Calculated properties

Crystal & System & Functional & Remark & Result \\
\hline
amorphous In-Ga-Zn oxide (In:Ga:Zn = 10:1:1) & Ga atom (with a share of the trapped electrons; neighbours O at 1.84, 1.88 and 1.94 Å; nearest metal In at 2.90 Å; 1.72 Å from the defect) at an O vacancy (charge 0; the missing O was bonded to 3 In and 1 Ga; nearest metals Ga at 1.7 Å, In at 1.9 Å, In at 2.4 Å, In at 2.9 Å and In at 3.5 Å) & LAK ΔSCF on r2SCAN geometries & not checked against measurements; a learned potential made the glass & ΔBE(Ga 2p) relative to the Ga mean in the defect-free film -0.38 eV \\
atomic sulfur adsorbed on the silicon-terminated (011) surface of IrSi & with b < a < c, S loading of 1.3 atoms/nm², in its most stable site & BEEF-vdW on rescaled rev-vdW-DF2 geometries & the same calculation in rev-vdW-DF2 missed its lab check on pure metals & S adsorption energy E$_{ads}$ referenced to gas-phase H$_{2}$S minus H$_{2}$ (negative values are exothermic) -1.06 eV \\
a-InGaZnO (In:Ga:Zn = 1:3:2) & nearest metal to an H on metal at interstitial H (charge -1) & LAK ΔSCF on r2SCAN geometries & not checked against measurements; a learned potential made the glass; some sites aren't minima in HSE06; some sites include a lasting rearrangement of the glass; most sites probably have a lower form & 1-standard-deviation spread of the Zn 2p XPS chemical shift over the 14 sites at which that atom is zinc 0.23 eV \\
free-standing (001) slab of monoclinic (P21/c) HfO$_{2}$ with 6 cation layers & 2×1 cell, bare, Ta–N codoped (1 Ta for Hf, 1 N for O) per 53 Å² cell, dopants in the outermost cation layer & LDA on r2SCAN+rVV10 geometries & not checked against measurements & solution energy for uptake of monoclinic TaON and release of monoclinic HfO$_{2}$ -0.071 eV per Ta; dopant-induced shift in the vacuum-level step ΔE$_{vac}$ (dopant side minus far side) -0.39 eV \\
H$_{3}$PO$_{4}$ attack on Ge(OH)$_{3}$-F with Ge–F cleavage in water & associative pathway, 3 additional explicit waters, etchant concentration 1 mol/L & ωB97M-V/SMD//B3LYP-D4 & this method missed its lab check & Gibbs free energy change for forming the intermediate adduct from the separated reactants at 25 °C -4.9 kJ mol⁻¹ \\
hydroxylated m-HfO$_{2}$(001) slab with 7.6 bridge-bonded OH per nm² of surface & O atom (bonded to 2 H, and to Hf of the surface; donating 2 H bonds to O) of intact adsorbed H2O, coverage 0.95 × 10¹⁴ cm⁻² & HSE06 ΔSCF on r2SCAN+rVV10 geometries & its lab check passed, but had no case like this & O 1s binding energy (referenced to the vacuum level of the adsorbate-free surface, calibrated to one measured line) 538.97 eV; ΔBE(O 1s) vs. the substrate peak 3.66 eV \\
otherwise chlorine-terminated Ge(001) 2x1 surface & reaction NH3(g) → NH2* + H* (dissociative adsorption) at the two atoms of one dimer (bare Ge and bare Ge), 2.56 nm² slab cell & transition-state theory on RPBE//r2SCAN+rVV10 & r2SCAN+rVV10 missed its lab check on barriers & log10 of the gas-surface reaction rate in s⁻¹ per free site at a reactant gas pressure of 1 Torr and 500 °C -1.2; log10(k/s⁻¹) from the adsorbed state at 300 °C -1.8; log10(k/s⁻¹) from the adsorbed state at 400 °C 0.3; log10(k/s⁻¹) from the adsorbed state at 500 °C 1.9 \\
reaction Si2Cl6* → SiCl2SiCl3* + Cl* on Ni-terminated δ-Ni2Si(100) (axes b < a < c) precovered with 3.8 Cl per nm² & simulation cell of 1.05 nm² in the surface plane & harmonic transition-state theory on optB88-vdW//rev-vdW-DF2 & the same calculation in rev-vdW-DF2 missed its lab check on clean surfaces' barriers; the layer rearranges into a higher form than its reference, and a lower one may exist; any barrier to entering the layer is left out; DFT didn't follow the whole path; may be too fast, as any rise to the separated fragments isn't counted & log10(reaction probability per collision from the gas) at 300 °C, site blocking by the layer ignored 0.0 \\
InGaZnO$_{4}$ (amorphous, surface OH: 6.9 nm⁻²) & band of the Ga-O stretch of OH bonded to Ga (one mode per cell) at the reacting site before the step O-H* + O-SiH2(NEt2)* → (O)2SiH2* + HNEt2 (earlier: SiH2(NEt2)2 binds at O-H and loses NEt2 as HNEt2), lateral cell size 1.2 nm² & PBEsol & not checked against measurements; one small patch, and a learned potential made the glass; rough, from few k-points & IR intensity per cell summed over both in-plane directions 190 km/mol \\
[NbO(H$_{2}$PO$_{4}$)$_{2}$(OH)(H$_{2}$O)$_{2}$] species in an aqueous medium & octahedral, singlet, ligand bound by 2 phosphoryl O, protonated at phosphoryl O ×4; ligand, in any protonation state: phosphate & B3LYP-D4/C-PCM with 12 explicit outer waters & - & mean Nb–O_phosphoryl distance 1.999 angstrom; average Nb=O bond length 1.756 angstrom; mean Nb–OH bond distance 1.931 angstrom; average Nb–OH₂ bond length 2.265 angstrom; number of hydrogen bonds donated to outer-sphere water molecules 7; hydrogen-bond number N$_{HB}$ (donor: outer waters, acceptor: solute) 7 \\
SiO$_{2}$ (amorphous, surface OH: 4.1 nm⁻²) & band of the bend of OH bonded to Si (mixed with the motion of the slab's own bonds; the higher in wavenumber of 2 such; one mode per cell) at the reacting site before the step O-H* + Si2Cl6 → O-Si(SiCl3)Cl2* + HCl (SiCl3 = trichlorosilyl), lateral cell size 1.5 nm² & r2SCAN+rVV10 & not checked against measurements; one small patch, and a learned potential made the glass; less sure, as it couples to atoms that were held & infrared intensity I$_{⊥}$ (per cell, field perpendicular to the surface plane) 79 km/mol \\
SiH$_{2}$I$_{2}$ adsorbed on Si-terminated TaSi$_{2}$(10-12) precovered with 6.5 I per nm² & simulation cell of 1.53 nm² in the surface plane & optB88-vdW//rev-vdW-DF2 & the same calculation in rev-vdW-DF2 missed its lab check on clean surfaces; the surface itself rearranges; an adsorbed state may be short-lived; it may split as it lands; the search may have missed a lower arrangement of the layer; it binds differently on the clean surface & adsorption energy difference from the bare surface (positive if weaker) 0.56 eV \\